DFT results

## Sc₄Ir₇Si₆ (space group Im3̄m), Mg on the Sc site, 1/8 substitution
PBEsol results
density of states within about 0.4 eV of the Fermi level: 0.430 states/eV per atom

## W₂SSe₃ (space group P3m1), neutral vacant Se site (site 2 of 3), 24-atom simulation cell, with respect to the elemental phases
LDA results
remark: doubtful: it includes the strain energy of another functional's geometry
formation energy: 3.26 eV

## Mo₂S₂SeTe (space group P3m1), neutral vacant Se site, periodic cell with 24 atoms
LDA results
calculated gap between filled and empty levels: 0.000 eV

## ZrTi2 (space group P6/mmm), (10-10) surface, 16.1 Å film
WC results
remark: doubtful: it includes the strain energy of another functional's geometry
surface energy: 2.22 J/m²

## half-Heusler LaPtBi, neutral Bi self-interstitial, periodic cell with 24 atoms
PBE results
largest shift of a host atom: 0.127 Å

## TiSnSe4 (space group Imma)
PBE results
formation energy: -0.67 eV per atom

## AuHg₃S₂ (space group Pmma)
MACE-MPA-0 (machine-learned potential) results
remark: doubtful: it includes the strain energy of another functional's geometry
formation energy: 0.06 eV per atom

## Ta₂WNb₂MoC₃N₃ (space group Cm)
rev-vdW-DF2 results
density of states within about 0.4 eV of the Fermi level: 0.299 states/eV per atom
energy of mixing from Ta2WNb3C3N3 and Ta2WMo3C3N3 in the P31m structure: -16.87 meV/atom

## NiSi, (001) film, about 8 Å thick, with Al for the outermost Si
PBE results
mean distance to the nearest neighbour: 2.286 Å
height between the outermost atoms: 7.181 Å
distance from a replaced site to the nearest atom of the rest of the film: 2.335 Å

## MgCd₂Zn₂S₅ (space group R3m), Te on the S site (site 2 of 5), 1/20 substitution
PBE results
substitution energy: 1.55 eV

## NaFeAs (space group P4/nmm), (100) facet, 7.7 Å slab
WC results
remark: doubtful
density of states within about 0.2 eV of the Fermi level: 1.195 states/eV per atom

## Li₂O (space group Fm3̄m), (111) facet, 13.4 Å slab
PBEsol+D3 results
ionization potential: 3.94 eV

## CsScBr₂Cl (space group Cmmm), neutral vacant Sc site, +2.25% biaxial strain in the (110) plane, 30-atom supercell
PBE results
density of states within about 0.4 eV of the Fermi level: 0.408 states/eV per atom

## In₃Al₂P₅ (space group R3m), (112̄0) facet, 4.1 Å slab
PBE results
electron affinity: 3.65 eV

## PtNi3, (111) film, about 8 Å thick, with Fe for the outermost Pt
PBE results
density of states within about 0.2 eV of the Fermi level: 1.359 states/eV per atom
spin polarisation near the Fermi level: -75.32 %
largest spin moment on one atom: 3.075 μB

## In3AsSb2 (space group I-4m2), neutral In vacancy (next to 4 Sb), 30-atom cell, from the pure elements
BLYP results
remark: doubtful: it includes the strain energy of another functional's geometry
formation energy: 1.04 eV